formula; system; method; remark; result
α-cristobalite SiO2(101) with 4.9 NH2 per nm²; band of the scissor of NH2 bonded to Hf and Si (one mode per cell) at the reacting site after the step N-H* + Hf(NEtMe)4 → N-Hf(NEtMe)3* + HNEtMe, 1.6 nm² cell; r2SCAN+rVV10; "not checked against measurements; one of several forms of this termination; the product may have lower forms"; IR band intensity per simulation cell (electric field along the surface normal) 12 km/mol
otherwise Cl-terminated Si(001)-2×1; band of the Se-H stretch of SeH bonded to Si (one mode per cell) at the reacting site after the step H2Se(g) → SeH* + H* (at the two atoms of one dimer (bare Si and bare Si)), 2.4 nm² surface cell; PBEsol; "not checked against measurements; the product may have lower forms; rough, from few k-points"; I_IR per cell (in-plane, x + y) 110 km/mol
β-Si3N4(0001) surface terminated with 6.0 NH2 and 6.0 NH per nm²; band of the symmetric N-H stretch of weakly hydrogen-bonded NH2 bonded to Si (4 modes per cell) at the reacting site before the step N-H* + SiMe3(NMe2) → N-SiMe2(NMe2)* + CH4, 1.5 nm² surface cell; PBEsol; not checked against measurements; IR band intensity per simulation cell (electric field along the surface normal) 7.7 km/mol
a-HfO2 surface at a coverage of 6.7 OH/nm²; "band of the bend of OH bonded to two Hf (the 4th highest in wavenumber of 5 such; 2 modes per cell), 1.2 nm² surface cell"; rev-vdW-DF2; "not checked against measurements; one small patch, and a learned potential made the glass"; IR band intensity per simulation cell (electric field along the surface normal) 26 km/mol